Simulation summary

LDA gives a sheet of CoCl2 (two layers, parallel, Cl over Cl) a largest spin moment on one atom of 2.403 μB.